First-principles data

Calculations on Y on Al's site next to Y on Al's site in wurtzite AlN in P63mc (charge -1, spin 1/2, about Cs symmetry, nucleus: Al with 4 N at 1.79 to 1.92 Å, 3.28 Å from the atom with the most spin) with PBEsol on HSE06 geometries yield a net spin on the atom (in its Voronoi cell) of 0.005 electrons.
With PBEsol on HSE06 geometries, we obtain for Sr on Hf's site in monoclinic HfO2 in P21/c (charge -1, spin 1/2, about C1 symmetry, nucleus: Hf with 7 O at 1.97 to 2.30 Å, 2.09 Å from the atom with the most spin) (remark: this charge is never the stable one) a net spin on the atom (in its Voronoi cell) of -0.008 electrons.
With DD-PBE0 on HSE06 geometries, we obtain for a Ni_{Ti} center in rutile titanium dioxide (charge -2, spin 1, about D2h symmetry, nucleus: Ti with 6 O at 1.87 to 2.00 Å, 3.54 Å from the atom with the most spin, mean of 4 alike) a net spin on the atom (in its Voronoi cell) of 0.011 electrons.
With HSE06, we obtain for an Y_{Ge} center in diamond-cubic germanium in Fd-3m (at the measured lattice, charge 0, spin 1/2, about C3v symmetry, nucleus: Ge with 4 Ge at 2.46 to 2.52 Å, 2.52 Å from the atom with the most spin, mean of 3 alike) (remark: this charge is never the stable one; probably depends on the cell's size; sensitive to the k-mesh) a net spin on the atom (in its Voronoi cell) of 0.034 electrons, a net s spin on the atom (in its PAW sphere) of 0.003 electrons, a net p spin on the atom (in its PAW sphere) of 0.014 electrons and a net d spin on the atom (in its PAW sphere) of 0.001 electrons.
With HSE06, we obtain for the (O_{i}–Hf_{La}) defect complex in hexagonal lanthanum oxide in P-3m1 (charge +2, spin 1/2, about C1 symmetry, nucleus: La with 7 O at 2.35 to 2.75 Å, 2.75 Å from the atom with the most spin) a net spin on the atom (in its Voronoi cell) of -0.009 electrons, a net p spin on the atom (in its PAW sphere) of -0.001 electrons, a net d spin on the atom (in its PAW sphere) of -0.004 electrons and a net f spin on the atom (in its PAW sphere) of -0.001 electrons.
With HSE06, we obtain for C on O's site next to Sr on Hf's site in HfZrO4 in Pc (polar orthorhombic phase, Hf and Zr in alternate (001) planes, charge -1, spin 1/2, on the O site with 2 Hf and 1 Zr at a mean 2.11 Å, about C1 symmetry, nucleus: Hf with 7 O at 1.99 to 2.60 Å and 1 C at 2.17 Å, 2.17 Å from the atom with the most spin) a net spin on the atom (in its Voronoi cell) of 0.017 electrons, a net p spin on the atom (in its PAW sphere) of 0.001 electrons and a net d spin on the atom (in its PAW sphere) of 0.012 electrons.
Calculations on the (In_{Sn}–In_{Sn}) defect complex in rutile tin dioxide (charge +1, spin 3/2, about C1 symmetry, nucleus: Sn with 6 O at 2.01 to 2.17 Å, 3.79 Å from the atom with the most spin) with HSE06 (remark: a lower, rearranged state exists; a state with opposed spins is lower; the ground state is unsure) yield a net spin on the atom (in its Voronoi cell) of -0.006 electrons, a net s spin on the atom (in its PAW sphere) of -0.003 electrons, a net p spin on the atom (in its PAW sphere) of -0.006 electrons, a net d spin on the atom (in its PAW sphere) of -0.003 electrons and a net f spin on the atom (in its PAW sphere) of 0.001 electrons.
With PBEsol on HSE06 geometries, we obtain for the (Se_{Si}–Bi_{Si}) defect complex in diamond cubic silicon (charge 0, spin 1/2, about C3v symmetry, nucleus: Si with 4 Si at 2.36 to 2.37 Å, 5.81 Å from the atom with the most spin, mean of 6 alike) (remark: probably depends on the cell's size) a net spin on the atom (in its Voronoi cell) of 0.007 electrons.
Calculations on the (P_{Si}–Cl_{C}) defect complex in 4H-silicon carbide in P6_3mc (4H polytype, charge +1, spin 1/2, on the hexagonal site of C and the hexagonal site of Si, about Cs symmetry, nucleus: Si with 4 C at 1.88 to 1.90 Å, 2.65 Å from the atom with the most spin, mean of 2 alike) with HSE06 yield a net spin on the atom (in its Voronoi cell) of 0.053 electrons, a net s spin on the atom (in its PAW sphere) of 0.003 electrons, a net p spin on the atom (in its PAW sphere) of 0.002 electrons and a net d spin on the atom (in its PAW sphere) of 0.013 electrons.
With HSE06, we obtain for a Hf_{Y} center in cubic yttrium oxide in Ia-3 (charge 0, spin 1/2, on the Y site with 6 O at a mean 2.28 Å, about C1 symmetry, nucleus: Y with 6 O at 2.23 to 2.43 Å, with the most spin) a net spin on the atom (in its Voronoi cell) of 0.167 electrons, a net s spin on the atom (in its PAW sphere) of 0.008 electrons, a net p spin on the atom (in its PAW sphere) of 0.027 electrons, a net d spin on the atom (in its PAW sphere) of 0.074 electrons and a net f spin on the atom (in its PAW sphere) of 0.005 electrons.
Calculations on Ga on Al's site next to interstitial Cu in α-Al2O3 in R-3c (charge 0, spin 1/2, about C3 symmetry, nucleus: Cu with 1 Ga at 2.10 Å, 6 O at 2.12 to 2.17 Å and 1 Al at 2.28 Å, part of the defect, 2.1 Å from the atom with the most spin) with HSE06 (remark: this charge is never the stable one) yield a net spin on the atom (in its Voronoi cell) of 0.166 electrons, a net s spin on the atom (in its PAW sphere) of 0.038 electrons, a net p spin on the atom (in its PAW sphere) of 0.026 electrons and a net d spin on the atom (in its PAW sphere) of 0.060 electrons.
With HSE06, we obtain for an As_{Ge} center in argutite (germanium dioxide) (charge 0, spin 1/2, about D2h symmetry, nucleus: As with 6 O at 1.93 to 1.96 Å, part of the defect and with the most spin) (remark: this charge is never the stable one) a net spin on the atom (in its Voronoi cell) of 0.285 electrons, a net s spin on the atom (in its PAW sphere) of 0.323 electrons, a net p spin on the atom (in its PAW sphere) of -0.010 electrons and a net d spin on the atom (in its PAW sphere) of -0.003 electrons.
With HSE06, we obtain for Ga on Si's site next to Ga on Si's site in zinc-blende SiGe in F-43m (an ordered alloy, charge -1, spin 1/2, about C2v symmetry, nucleus: Si with 4 Ge at 2.40 Å, 9.92 Å from the atom with the most spin, mean of 2 alike) (remark: the cell is far too small for this state) a net spin on the atom (in its Voronoi cell) of 0.012 electrons, a net p spin on the atom (in its PAW sphere) of 0.005 electrons and a net d spin on the atom (in its PAW sphere) of 0.001 electrons.
Calculations on the (Hf_{Si}–C_{Si}) defect complex in β-silicon nitride (charge -1, spin 1/2, about Cs symmetry, nucleus: Si with 4 N at 1.73 to 1.74 Å, 2.65 Å from the atom with the most spin, mean of 2 alike) with DD-PBE0 on HSE06 geometries yield a net spin on the atom (in its Voronoi cell) of 0.015 electrons.
With DD-PBE0 on HSE06 geometries, we obtain for the (V_{Ga}–Te_{P}) defect complex in zinc-blende gallium phosphide (charge -1, spin 1/2, about Cs symmetry, nucleus: P with 3 Ga at 2.35 Å, with the most spin) a net spin on the atom (in its Voronoi cell) of 0.562 electrons.